At the r2SCAN+rVV10 level, the (100) surface of Nb9VO25 (space group I-4) shows an EA (semi-local DFT) of 5.11 eV and an ionization potential (semilocal DFT) of 7.67 eV.
According to r2SCAN+rVV10, the (110) face of monoclinic CuV3O8 (space group C2/m) (remark: the crystal distorts in a learned potential) has an EA (semi-local DFT) of 6.05 eV and an ionization potential (semilocal DFT) of 6.26 eV.